First-principles data

[HSE06 hybrid DFT] CaCS3 (R-3c, No. 167): formation energy = -0.64 eV/atom
[r2SCAN meta-GGA] HgGaF4 (P-1): formation energy = -2.35 eV/atom
[r2SCAN+rVV10] TlTaBr6Cl2 (P-1, No. 2): formation energy = -0.97 eV/atom
[r2SCAN meta-GGA] CsCo2S2 (I4/mmm): formation energy = -0.72 eV/atom